First-principles data

Q: What does r2SCAN with half a core hole give for an O atom (of a hydroxyl; neighbours Ga at 1.89 Å (which has 4 O), Zn at 2.03 Å (4 O); H at 0.984 Å; 0.98 Å from the defect) at interstitial H (charge +1; as a hydroxyl; nearest metals Ga at 2.3 Å, Ga at 2.4 Å, Zn at 2.6 Å, Zn at 2.6 Å and Ga at 2.9 Å) in glassy InGaZnO<sub>4</sub> (remark: such values missed their lab check; a learned potential made the glass)?
A: The shift in the O K-edge absorption threshold with respect to the same atom without the defect is 1.84 eV and the O K-edge XANES centroid shift (same atom, with defect minus without) is 1.00 eV.

Task: estimate the r2SCAN with half a core hole result for an O atom (neighbours Zn at 1.88 Å (which has 4 O), Zn at 1.91 Å (4 O), In at 2.07 Å (5 O); 3.73 Å from the defect) at an O vacancy (charge 0; the missing O was bonded to 3 In; nearest metals In at 2.0 Å, Zn at 2.2 Å, In at 2.4 Å, In at 2.5 Å and In at 2.9 Å) in amorphous In-Ga-Zn oxide (In:Ga:Zn = 5:1:3) (remark: such values missed their lab check; a learned potential made the glass; the structure isn't a minimum in HSE06; it may ionize in a larger cell).
Answer: shift in the O K-edge absorption threshold with respect to the same atom without the defect -0.44 eV and O K-edge XANES centroid shift (same atom, with defect minus without) 0.06 eV

Task: estimate the r2SCAN with half a core hole result for an O atom (neighbours Ga at 1.90 Å (which has 5 O), In at 2.10 Å (6 O), Zn at 2.11 Å (4 O), Zn at 2.20 Å (4 O); 2.79 Å from the defect) at an O vacancy (charge 0; the missing O was bonded to 1 Ga and 3 Zn; nearest metals Zn at 1.5 Å, Ga at 1.6 Å, Zn at 2.2 Å, Zn at 2.6 Å and Zn at 2.8 Å) in amorphous indium gallium zinc oxide with an atomic ratio of In:Ga:Zn = 1:1:4 (remark: such values missed their lab check; a learned potential made the glass; includes a lasting rearrangement of the glass).
Answer: shift in the O K-edge absorption threshold with respect to the same atom without the defect -0.22 eV and O K-edge XANES centroid shift (same atom, with defect minus without) -0.32 eV

Task: estimate the r2SCAN with a full core hole result for an O atom (neighbours Zn at 1.90 Å (which has 4 O), Zn at 1.91 Å (4 O), In at 2.00 Å (4 O); 3.73 Å from the defect) at an O vacancy (charge +2; the missing O was bonded to 1 Ga and 2 Zn; nearest metals Ga at 1.8 Å, Zn at 2.6 Å, Zn at 3.0 Å, Zn at 3.3 Å and Zn at 3.5 Å) in amorphous indium gallium zinc oxide with an atomic ratio of In:Ga:Zn = 1:3:6 (remark: such values missed their lab check; a learned potential made the glass; includes a lasting rearrangement of the glass).
Answer: shift in the O K-edge absorption threshold with respect to the same atom without the defect -0.93 eV and O K-edge XANES centroid shift (same atom, with defect minus without) 0.30 eV

Task: estimate the r2SCAN with a full core hole result for an O atom (neighbours Ga at 1.88 Å (which has 4 O), Ga at 1.90 Å (4 O), Ga at 1.99 Å (5 O); 3.3 Å from the defect) at an O vacancy (charge +2; the missing O was bonded to 1 In, 1 Ga and 1 Zn; nearest metals Zn at 2.4 Å, In at 2.5 Å, Ga at 2.8 Å, Zn at 3.1 Å and Zn at 3.3 Å) in amorphous indium gallium zinc oxide with an atomic ratio of In:Ga:Zn = 1:3:2 (remark: such values missed their lab check; a learned potential made the glass).
Answer: shift in the O K-edge absorption threshold with respect to the same atom without the defect 0.72 eV and O K-edge XANES centroid shift (same atom, with defect minus without) 0.44 eV

Task: estimate the LAK with a full core hole on r2SCAN geometries result for an O atom (neighbours Ga at 1.82 Å (which has 4 O), Zn at 1.92 Å (4 O), Zn at 1.95 Å (3 O); 3.47 Å from the defect) at an O vacancy (charge 0; the missing O was bonded to 2 In and 2 Zn; nearest metals Zn at 1.7 Å, In at 2.2 Å, In at 2.6 Å, Zn at 3.0 Å and Ga at 3.1 Å) in amorphous In-Ga-Zn oxide (In:Ga:Zn = 1:1:2) (remark: such values missed their lab check; a learned potential made the glass).
Answer: shift in the O K-edge absorption threshold with respect to the same atom without the defect -0.21 eV and O K-edge XANES centroid shift (same atom, with defect minus without) 0.65 eV

Q: What does r2SCAN with half a core hole give for an O atom (neighbours Zn at 1.94 Å (which has 3 O), Zn at 2.03 Å (4 O), Zn at 2.04 Å (4 O), In at 2.10 Å (5 O); 1.7 Å from the defect) at an O vacancy (charge +2; the missing O was bonded to 1 In and 3 Zn; nearest metals Zn at 2.0 Å, Zn at 2.2 Å, Zn at 2.5 Å, In at 2.6 Å and Zn at 3.4 Å) in amorphous InZnO_x (In/Zn = 1/1) (remark: such values missed their lab check; a learned potential made the glass)?
A: The shift in the O K-edge absorption threshold with respect to the same atom without the defect is 0.38 eV and the O K-edge XANES centroid shift (same atom, with defect minus without) is 0.01 eV.

Q: What does r2SCAN with a full core hole give for an O atom (neighbours Ga at 1.81 Å (which has 4 O), In at 2.12 Å (5 O), In at 2.16 Å (5 O); 3.39 Å from the defect) at an O vacancy (charge 0; the missing O was bonded to 4 In; nearest metals In at 1.9 Å, In at 2.1 Å, In at 2.3 Å, In at 3.0 Å and Ga at 3.2 Å) in amorphous InGaO_x (In/Ga = 3/1) (remark: such values missed their lab check; a learned potential made the glass; it may ionize in a larger cell)?
A: The shift in the O K-edge absorption threshold with respect to the same atom without the defect is -0.27 eV and the O K-edge XANES centroid shift (same atom, with defect minus without) is 0.20 eV.

Q: What does LAK with a full core hole on r2SCAN geometries give for an O atom (neighbours Ga at 1.85 Å (which has 4 O), Ga at 1.88 Å (4 O), Ga at 1.92 Å (4 O); 2.38 Å from the defect) at an O vacancy (charge +2; the missing O was bonded to 3 Ga; nearest metals Ga at 2.4 Å, Ga at 2.4 Å, Ga at 3.0 Å, Ga at 3.2 Å and Ga at 3.5 Å) in glassy Ga<sub>2</sub>O<sub>3</sub> (remark: such values missed their lab check; a learned potential made the glass; includes a lasting rearrangement of the glass)?
A: The shift in the O K-edge absorption threshold with respect to the same atom without the defect is 0.02 eV and the O K-edge XANES centroid shift (same atom, with defect minus without) is -0.53 eV.

Task: estimate the r2SCAN with half a core hole result for an O atom (neighbours Zn at 1.96 Å (which has 4 O), In at 2.18 Å (6 O), In at 2.26 Å (6 O), In at 2.38 Å (6 O); 3.27 Å from the defect) at an O vacancy (charge 0; the missing O was bonded to 1 In and 3 Zn; nearest metals Zn at 1.8 Å, Zn at 1.8 Å, Zn at 1.8 Å, In at 2.2 Å and Zn at 3.1 Å) in amorphous In-Zn oxide (In:Zn = 1:3) (remark: such values missed their lab check; a learned potential made the glass; includes a lasting rearrangement of the glass).
Answer: shift in the O K-edge absorption threshold with respect to the same atom without the defect -0.59 eV and O K-edge XANES centroid shift (same atom, with defect minus without) 0.05 eV

Q: What does r2SCAN with half a core hole give for an O atom (neighbours Zn at 1.96 Å (which has 4 O), Zn at 2.02 Å (4 O), In at 2.09 Å (4 O), Zn at 2.10 Å (4 O); 2.3 Å from the defect) at an O vacancy (charge 0; the missing O was bonded to 2 In and 2 Zn; nearest metals Zn at 2.1 Å, In at 2.3 Å, Zn at 2.3 Å, In at 2.5 Å and Zn at 2.9 Å) in amorphous indium gallium zinc oxide with an atomic ratio of In:Ga:Zn = 5:1:6 (remark: such values missed their lab check; a learned potential made the glass; it may ionize in a larger cell)?
A: The shift in the O K-edge absorption threshold with respect to the same atom without the defect is -0.57 eV and the O K-edge XANES centroid shift (same atom, with defect minus without) is -0.21 eV.

Q: What does LAK with a full core hole on r2SCAN geometries give for an O atom (of a hydroxyl; neighbours In at 2.11 Å (which has 6 O), In at 2.13 Å (6 O); H at 0.973 Å; 0.97 Å from the defect) at interstitial H (charge +1; as a hydroxyl; nearest metals In at 2.6 Å, In at 2.6 Å, Ga at 2.7 Å, In at 3.1 Å and Zn at 3.2 Å) in amorphous indium gallium zinc oxide with an atomic ratio of In:Ga:Zn = 10:1:1 (remark: such values missed their lab check; a learned potential made the glass)?
A: The shift in the O K-edge absorption threshold with respect to the same atom without the defect is 2.48 eV and the O K-edge XANES centroid shift (same atom, with defect minus without) is 0.80 eV.

Q: What does r2SCAN with half a core hole give for an O atom (neighbours Ga at 1.86 Å (which has 4 O), In at 2.12 Å (5 O), In at 2.37 Å (6 O); 2.2 Å from the defect) at an O vacancy (charge +2; the missing O was bonded to 2 In and 1 Ga; nearest metals Ga at 1.9 Å, In at 2.2 Å, In at 2.2 Å, In at 3.4 Å and In at 3.8 Å) in amorphous indium gallium zinc oxide with an atomic ratio of In:Ga:Zn = 3:1:1 (remark: such values missed their lab check; a learned potential made the glass; includes a lasting rearrangement of the glass)?
A: The shift in the O K-edge absorption threshold with respect to the same atom without the defect is 0.33 eV and the O K-edge XANES centroid shift (same atom, with defect minus without) is 0.19 eV.

Q: What does r2SCAN with half a core hole give for an O atom (neighbours Ga at 1.84 Å (which has 4 O), Ga at 1.92 Å (4 O), Zn at 2.03 Å (4 O); 2.14 Å from the defect) at an O vacancy (charge 0; the missing O was bonded to 1 In, 2 Ga and 1 Zn; nearest metals Ga at 1.6 Å, In at 1.7 Å, Ga at 2.1 Å, Zn at 2.5 Å and Zn at 3.6 Å) in amorphous In-Ga-Zn oxide (In:Ga:Zn = 1:2:1) (remark: such values missed their lab check; a learned potential made the glass)?
A: The shift in the O K-edge absorption threshold with respect to the same atom without the defect is -0.21 eV and the O K-edge XANES centroid shift (same atom, with defect minus without) is -0.33 eV.

Task: estimate the r2SCAN with a full core hole result for an O atom (neighbours Ga at 1.87 Å (which has 5 O), In at 2.09 Å (4 O), In at 2.19 Å (5 O); 1.52 Å from the defect) at an O vacancy (charge +2; the missing O was bonded to 2 In, 1 Ga and 1 Zn; nearest metals In at 2.1 Å, Zn at 2.4 Å, Ga at 2.4 Å, In at 2.7 Å and In at 3.5 Å) in amorphous indium gallium zinc oxide with an atomic ratio of In:Ga:Zn = 2:1:1 (remark: such values missed their lab check; a learned potential made the glass; the structure isn't a minimum in HSE06).
Answer: shift in the O K-edge absorption threshold with respect to the same atom without the defect -0.10 eV and O K-edge XANES centroid shift (same atom, with defect minus without) -0.13 eV

Task: estimate the LAK with a full core hole on r2SCAN geometries result for an O atom (of a hydroxyl; neighbours In at 2.20 Å (which has 5 O), In at 2.21 Å (5 O), In at 2.62 Å (6 O); H at 0.995 Å; 1.0 Å from the defect) at interstitial H (charge +1; as a hydroxyl; nearest metals In at 2.6 Å, In at 2.7 Å, In at 2.8 Å, In at 2.9 Å and In at 3.1 Å) in glassy In<sub>2</sub>O<sub>3</sub> (remark: such values missed their lab check; a learned potential made the glass).
Answer: shift in the O K-edge absorption threshold with respect to the same atom without the defect 2.27 eV and O K-edge XANES centroid shift (same atom, with defect minus without) 1.14 eV

Task: estimate the LAK with a full core hole on r2SCAN geometries result for an O atom (neighbours Ga at 1.82 Å (which has 4 O), Ga at 1.85 Å (4 O), In at 2.07 Å (5 O); 2.33 Å from the defect) at an O vacancy (charge +2; the missing O was bonded to 2 In, 1 Ga and 1 Zn; nearest metals Ga at 2.0 Å, In at 2.1 Å, In at 2.5 Å, Zn at 2.6 Å and Zn at 3.2 Å) in amorphous indium gallium zinc oxide with an atomic ratio of In:Ga:Zn = 4:2:3 (remark: such values missed their lab check; a learned potential made the glass).
Answer: shift in the O K-edge absorption threshold with respect to the same atom without the defect 0.09 eV and O K-edge XANES centroid shift (same atom, with defect minus without) 0.37 eV